First-principles data

crystal & space group & functional & result \\
\hline
UInLiCl$_{6}$ & P-31c & DFT-HSE06 & highest U on-site moment magnitude within atom-centered spheres 1.88 μ_B \\
NiMgF$_{4}$ & I4$_{1}$md & DFT-HSE06 & highest Ni on-site moment magnitude within atom-centered spheres 1.76 μ_B \\
VTiTlF$_{6}$ & C2/c & DFT-HSE06 & highest V on-site moment magnitude within atom-centered spheres 2.28 μ_B; highest Ti on-site moment magnitude within atom-centered spheres 0.73 μ_B \\
C$_{24}$H$_{44}$Cu$_{2}$O$_{10}$ & P-1 & DFT-HSE06 & highest Cu on-site moment magnitude within atom-centered spheres 0.74 μ_B \\